At the HSE level, Y<sub>2</sub>SeS<sub>2</sub> (Immm) shows a scattering efficiency of the strongest Raman line above 50 cm⁻¹ in HSE06 of 291.0 10⁻⁹ per cm and steradian, a scattering efficiency of all the Raman lines above 50 cm⁻¹, longitudinal ones aside, in HSE06 of 899.0 10⁻⁹ per cm and steradian, a share of the strongest Raman line in the spectrum's area, in HSE06 of 32 % and a highest vibration at Γ, without the longitudinal shift, in HSE06 of 308 cm⁻¹.